Simulation summary

We ran optB88-vdW//rev-vdW-DF2 on H loss from cyclo[CH2CH2CH2CH2CH2]* to the surface, giving cyclo[CH2CH2CH2CH2CH]* + H*, on Ir(100) (remark: not checked against measurements) and found that its ΔE of reaction with adsorbates at infinite separation is -0.30 eV.
When splitting of OCCHCO* into co-products CHCO* and CO* on the (100) face of rhodium is calculated with r²SCAN+rVV10//rev-vdW-DF2 (remark: not checked against measurements), the ΔE of reaction with adsorbates at infinite separation is -0.96 eV.
When the reaction HfH(cyclo[CCHCHCHCH])Cp(NH)Cl* → HfH(cyclo[CCHCHCHCH])(NH)Cl* + (Cp)* on Hf/N-terminated HfN(100) is calculated with rev-vdW-DF2 (remark: this method puts whole depositions too far uphill), the ΔE of reaction with adsorbates at infinite separation is 0.01 eV.
When the reaction HI* → H* + I* on Ru(0001) precovered with 1.3 PhEt per nm² (1.59 nm² cell, PhEt: ethylbenzene) is calculated with r²SCAN+rVV10//rev-vdW-DF2 (remark: not checked against measurements), the ΔE of reaction with adsorbates at infinite separation is -2.45 eV.
We ran HSE06-D3(BJ)//r²SCAN+rVV10 with a ωB97M-V cluster correction on the reaction GeH3* + H* → GeH2* + H2(g) (elimination from an adsorbed fragment; the group's H leaves with the other site's H) at two bonded surface atoms (Ge-GeH3 and Ge-H) on otherwise H-terminated Ge(110) (cell cross-section 1.36 nm² parallel to the surface) (remark: not checked against measurements; other bonds change too) and found that its reaction energy ΔEr to the isolated products is 1.90 eV, its surface reaction energy excluding product desorption is 1.84 eV and its desorption energy of the volatile product is 0.07 eV.
We ran rev-vdW-DF2 on cleavage of chlorine from surface-bound SiCl3CH3, with SiCl2CH3 and Cl both staying adsorbed, on Mo5Si3(110) terminated by silicon (remark: not checked against measurements) and found that its ΔE of reaction with adsorbates at infinite separation is -1.37 eV.
When the reaction O-H* + O-AlEt2* → (O)2AlEt* + C2H6 (later ligand exchange; following O-H* + AlEt3 → O-AlEt2* + C2H6; the grafted Al is bonded to one O and one OH of the surface) on amorphous Ta2O5 with 4.7 OH per nm² (1.27 nm² cell) is calculated with HSE06-D3(BJ)//r²SCAN+rVV10 (remark: not checked against measurements; one patch of a glass that a learned potential made), the reaction energy ΔEr to the isolated products is -0.20 eV, the reaction energy to separated products at the most favorable site found is -0.68 eV, the surface reaction energy excluding product desorption is -0.59 eV and the desorption energy of the volatile product is 0.39 eV.
We ran RPBE//rev-vdW-DF2 on the reaction Al(CH3)I2* → AlI2* + CH3* on Al-terminated D023-ZrAl3(110) (remark: this method puts whole depositions too far uphill) and found that its ΔE of reaction with adsorbates at infinite separation is -0.13 eV.
We ran optB88-vdW//rev-vdW-DF2 on the decomposition of surface-bound HCHO to surface-bound HCO and H on Mo(110) with 4.5 coadsorbed N(CH3)2 per nm² (1.12 nm² of surface per periodic cell) (remark: not checked against measurements; the layer rearranges into a higher form than its reference, and a lower one may exist) and found that its ΔE of reaction with adsorbates at infinite separation is -0.35 eV.
When the elementary step Cu(C2H5)* → Cu(C2H4)* + H* on the Al/Cu-terminated η2-CuAl(001) surface, with cell axes ordered b < c < a is calculated with RPBE//rev-vdW-DF2 (remark: this method puts whole depositions too far uphill), the ΔE of reaction with adsorbates at infinite separation is 0.48 eV.
When the elementary step *CH3Cl → *CH3 + *Cl on tetragonal-phase MoSi2(110) with mixed Mo/Si termination is calculated with RPBE//rev-vdW-DF2 (remark: not checked against measurements), the ΔE of reaction with adsorbates at infinite separation is -0.99 eV.
We ran r²SCAN+rVV10//rev-vdW-DF2 on cleavage of oxygen from surface-bound CH2C(O)CHCC, with CH2CCHCC and O both staying adsorbed, on NiAl(100) terminated by aluminum (remark: not checked against measurements) and found that its ΔE of reaction with adsorbates at infinite separation is -0.13 eV.
We ran rev-vdW-DF2//r²SCAN+rVV10 on the etch step (*O)(*Si)(*SiF)SiF + F(g) → (*O)(*SiF)SiF2 + *Si• (F• breaking the Si-Si back bond; O inserted in one of its back bonds) on Si(100)-(2×1) passivated with one F per dimer atom (two per dimer) (simulation cell with a 1.18 nm² cross-section parallel to the surface) (remark: not checked against measurements; its electronic state is in doubt) and found that its energy of the product relative to the separated reactants is -4.52 eV.
We ran r²SCAN+rVV10//rev-vdW-DF2 on the reaction chain-C6* → CCCCC* + C* on Al/Co-terminated CoAl(110) (chain-C6: a chain of bare carbon atoms) (remark: not checked against measurements; the slab's lower magnetic state isn't used) and found that its ΔE of reaction with adsorbates at infinite separation is -0.34 eV.
When the CH3CH2CH2CH2* → CH3CH2CH2CH* + H* step on the (101) face of Al/Cu-terminated θ-CuAl2 is calculated with RPBE//rev-vdW-DF2 (remark: not checked against measurements), the ΔE of reaction with adsorbates at infinite separation is 0.67 eV.
When the reaction Ni(CH2CHCH2)* + H* → Ni* + CH3CHCH2* on Ni/Si-terminated NiSi(010) (axes b < a < c) is calculated with r²SCAN+rVV10//rev-vdW-DF2 (remark: this method puts whole depositions too far uphill), the ΔE of reaction with adsorbates at infinite separation is -0.18 eV.